Calculated properties

- roquesite (copper indium sulfide), substitutional Bi impurity at the In site (BiIn), on 1 of 8 sublattice sites: DFT-r2SCAN substitution energy 1.8 eV